Computed values

* ZrCu9Zn2 [C2/m], neutral vacant Cu site (Va(Cu)) (site 2 of 3), 36-atom cell, from the pure elements: r2SCAN meta-GGA defect formation energy 1.06 eV
* demicheleite-(Cl) (bismuth sulfochloride), neutral vacant Bi site (Va(Bi)), 24-atom cell, from the pure elements: rev-vdW-DF2 defect formation energy 3.14 eV
* Na10SrSn12 [I-43m], neutral H interstitial, 46-atom cell, from the pure elements: vdW-DF-C09 (remark: doubtful: it includes the strain energy of another functional's geometry) defect formation energy 0.73 eV
* ordered Sn0.5Ge0.4Si0.1 [Cm], neutral Si antisite on the Sn site (Si(Sn)) (site 4 of 5), 30-atom cell, from the pure elements: DFT-LDA (remark: doubtful: it includes the strain energy of another functional's geometry) defect formation energy 0.52 eV
* Sn4PtS10 [P-3m1], neutral S vacancy (site 2 of 5), 45-atom cell, from the pure elements: PET-OMat-S+D3(BJ) (machine-learned potential) defect formation energy 1.74 eV
* Sc2CrSbO8 [Cmmm], neutral Sb-on-Sc antisite, 24-atom cell, from the pure elements: r2SCAN meta-GGA (remark: doubtful) defect formation energy 3.64 eV
* Cd5ZnSe4Te2 [Cm], neutral vacant Se site (Va(Se)) (site 1 of 4), 36-atom cell, from the pure elements: DFT-LDA (remark: doubtful: it includes the strain energy of another functional's geometry) defect formation energy 3.29 eV
* Ba2Pd4SnSb3 [P-4m2], neutral vacant Sb site (Va(Sb)) (5-fold site), 30-atom cell, from the pure elements: rev-vdW-DF2 (remark: doubtful: it includes the strain energy of another functional's geometry) defect formation energy 2.48 eV
* FeSb4 [C2221], neutral Fe self-interstitial (Fe(i)), 30-atom cell, Fe-rich: r2SCAN meta-GGA defect formation energy 1.98 eV
* ordered In0.75Al0.25P0.75As0.25 [Cm], neutral vacant As site (Va(As)) (site 2 of 2), 32-atom cell, from the pure elements: GGA-PBEsol (remark: doubtful: it relaxed to a cell whose proportions differ from the given one's by over 8%) defect formation energy 2.92 eV
* Nb3Ru4Al [P4/mmm], neutral Al antisite on the Nb site (Al(Nb)) (14-fold site), 32-atom cell, from the pure elements: GGA-PBEsol defect formation energy -1.69 eV
* IrGe2 [C2/m], neutral vacant Ir site (Va(Ir)), 36-atom cell, Ge-rich: HSE06 hybrid DFT (remark: doubtful: it includes the strain energy of another functional's geometry) defect formation energy 1.18 eV
* W2CrTeO12 [P1], neutral O vacancy (site 10 of 12), 32-atom cell, from the pure elements: HSE06 hybrid DFT defect formation energy 1.78 eV
* AgTl2CrCl6 [C2/m], neutral Cr interstitial, 30-atom cell, from the pure elements: HSE06 hybrid DFT (remark: doubtful: it includes the strain energy of another functional's geometry) defect formation energy -0.11 eV
* ordered LiIn0.5Ga0.5Te2 [I-4], neutral Li antisite on the In site (Li(In)), 40-atom cell, from the pure elements: vdW-DF2 (remark: doubtful: it includes the strain energy of another functional's geometry) defect formation energy 0.34 eV
* CoPd2Ni9 [P4/mmm], neutral Pd antisite on the Ni site (Pd(Ni)) (site 2 of 4), 48-atom cell, from the pure elements: GGA-PBEsol defect formation energy 0.16 eV